DFT results

SrLaFe2O6 (P4/mmm), +2% uniaxial strain along [001], other dimensions held | PBEsol | density of states within about 0.2 eV of the Fermi level: 0.312 states/eV per atom | spin polarisation near the Fermi level: -45.06 % | largest spin moment on one atom: 2.707 μB | energy relative to the unstrained cell: 3.853 meV/atom | uniaxial stress, positive in tension: 5.855 GPa
Pb<sub>2</sub>Ge<sub>3</sub>Si<sub>3</sub> (No. 8) | PW91 (remark: doubtful) | density of states within about 0.2 eV of the Fermi level: 0.090 states/eV per atom
YNiAl intermetallic (No. 189) | WC | density of states within about 0.2 eV of the Fermi level: 0.772 states/eV per atom
Pt2Si (I4/mmm), +2.4% uniaxial strain along [100] | PBE | density of states within about 0.2 eV of the Fermi level: 0.266 states/eV per atom | mean Fermi velocity: 9.887 10⁵ m/s
Sn<sub>2</sub>Si<sub>3</sub> (tin silicide) (No. 44) | PBEsol | density of states within about 0.2 eV of the Fermi level: 0.077 states/eV per atom
TiCoMoAl intermetallic (No. 216), constrained to the TiWMoAl lattice | revTPSS | density of states within about 0.2 eV of the Fermi level: 0.949 states/eV per atom | spin polarisation near the Fermi level: -8.50 % | largest spin moment on one atom: 1.625 μB
MoCrNi<sub>2</sub> intermetallic (No. 123) | PBE (remark: doubtful) | density of states within about 0.2 eV of the Fermi level: 1.276 states/eV per atom | mean Fermi velocity: 2.763 10⁵ m/s
Ag4CuAl5 (P-6m2) | PBE | density of states within about 0.2 eV of the Fermi level: 0.259 states/eV per atom
1T-NbSe2 (P-3m1), -3% biaxial strain in the (0001) plane, other dimensions held | rev-vdW-DF2 | density of states within about 0.2 eV of the Fermi level: 0.537 states/eV per atom | mean Fermi velocity: 5.355 10⁵ m/s | energy relative to the unstrained cell: 21.20 meV/atom | mean in-plane stress, positive in tension: -5.700 GPa
ZrTiPTe<sub>2</sub>, nanosheet, uniaxially strained in-plane by +1.2%, normal to a shortest lattice vector | rSCAN | density of states within about 0.2 eV of the Fermi level: 0.389 states/eV per atom
Au<sub>2</sub>PCl (No. 160) | PBEsol+D4 | density of states within about 0.2 eV of the Fermi level: 0.294 states/eV per atom | mean Fermi velocity: 5.676 10⁵ m/s
RhCo (P3m1) | rSCAN | density of states within about 0.2 eV of the Fermi level: 1.159 states/eV per atom | mean Fermi velocity: 3.213 10⁵ m/s | spin polarisation near the Fermi level: -19.48 % | largest spin moment on one atom: 2.017 μB
GaAlSb<sub>2</sub> (gallium aluminum antimonide) (No. 12) | PBEsol | density of states within about 0.2 eV of the Fermi level: 0.347 states/eV per atom | mean Fermi velocity: 9.655 10⁵ m/s
CoPt2NiSi4 (Pm), +4.5% biaxial strain in the (001) plane, other dimensions held | r2SCAN | density of states within about 0.2 eV of the Fermi level: 0.323 states/eV per atom
Li3Ag3Sn2 (R3m), +1% uniaxial strain along [1-100], other dimensions held | rSCAN | density of states within about 0.2 eV of the Fermi level: 0.245 states/eV per atom
CuCa<sub>2</sub>SbO<sub>4</sub> (No. 123) | PBE | density of states within about 0.2 eV of the Fermi level: 0.221 states/eV per atom
CdSnP2 (P3m1) | PBEsol | density of states within about 0.2 eV of the Fermi level: 0.165 states/eV per atom | mean Fermi velocity: 2.969 10⁵ m/s
Ga<sub>2</sub>PSb (No. 160), (0001) biaxial strain, ε = -3% | revTPSS | density of states within about 0.2 eV of the Fermi level: 0.052 states/eV per atom | energy relative to the unstrained cell: 19.53 meV/atom | mean in-plane stress, positive in tension: -4.462 GPa
YFeS3 (Pm-3m) | PBEsol | density of states within about 0.2 eV of the Fermi level: 0.848 states/eV per atom | spin polarisation near the Fermi level: -69.51 %
HfVWC<sub>2</sub> (hafnium vanadium tungsten carbide) (No. 160) | SCAN | density of states within about 0.2 eV of the Fermi level: 0.289 states/eV per atom
MnRuAs (manganese ruthenium arsenide) (No. 189) | LAK | density of states within about 0.2 eV of the Fermi level: 0.248 states/eV per atom | spin polarisation near the Fermi level: -30.13 % | largest spin moment on one atom: 4.014 μB
silicon carbide (No. 194) | r²SCAN+rVV10 | density of states within about 0.2 eV of the Fermi level: 0.084 states/eV per atom
NbWSi<sub>4</sub> (niobium tungsten silicide) (No. 12) | PBE | density of states within about 0.2 eV of the Fermi level: 0.263 states/eV per atom
cubic Laves phase Ni<sub>2</sub>Zr | AM05 | density of states within about 0.2 eV of the Fermi level: 1.023 states/eV per atom